Simulation summary

| Compound | Theory | Remark | Result |
|---|---|---|---|
| GaP(100) covered by WIr | r2SCAN with HSE06 band edges | this method failed its lab check | Schottky barrier height for electrons 1.36 eV; Schottky barrier height for holes 0.88 eV |
| film of Ag2F(10-10) on CaGeN2(101) | r2SCAN+rVV10 | this method failed a lab check: work of separation | work per unit area to separate the interface into two free surfaces 2.19 J/m^2 |